Calculated properties

compound & symmetry & method & result \\
\hline
ordered YTiGe$_{0.5}$Si$_{0.5}$ & P4mm & PBEsol & electronic density of states near the Fermi level (within about 0.2 eV) 1.075 states/eV per atom; isotropic shear modulus μ (Hill approximation) 50.69 GPa; Hill-averaged Young's modulus 129.1 GPa; elastic constant C$_{11}$ 144.1 GPa; elastic constant C$_{12}$ 85.70 GPa; elastic constant C$_{13}$ 58.30 GPa \\
AuCaGeZn$_2$ & I4mm & vdW-DF-C09 & electronic density of states near the Fermi level (within about 0.2 eV) 0.358 states/eV per atom \\